Task: estimate the DD-RSH-CAM with spin-orbit coupling result for Zn₅O₄F₂ (space group Pnnm).
Answer: theoretical band gap 4.61 eV